Within r2SCAN, Nb4TaCN4 [Amm2] ([010], [100] shear strain component = +2.25%) is found to have a nearest-neighbor distance averaged over all atoms of 2.211 Å, a minimum first-shell coordination distance d_min of Ta of 2.195 Å and a maximum first-shell Ta–neighbour separation r_max of 2.251 Å.

W3CrC2N2 [Fmm2] (+2.4% (001) biaxial strain, out-of-plane dimension fixed) was studied in PBEsol, where its nearest-neighbor distance averaged over all atoms equals 2.166 Å, its minimum first-shell coordination distance d_min of N equals 2.169 Å and its maximum first-shell N–neighbour separation r_max equals 2.233 Å.